the reaction SiI2N(CH3)2* → SiIN(CH3)2* + I* on Si/Ti-terminated Ti5Si3(0001) / rev-vdW-DF2 (remark: the program warned about an electronic state) / Si-I bond length in the transition state (breaking bond) 4.14 angstrom / magnitude of the TS imaginary frequency with the slab atoms held fixed 31 1/cm / q_ads(TS), net Bader charge -1.26 e / ZPE(TS) − ZPE(reactant state) -0.02 eV